{"formula": "monoclinic Ca2Mn2Ge2C", "sg": "No. 12", "xc": "HSE06", "net magnetic moment μ [μ_B/atom]": 1.05}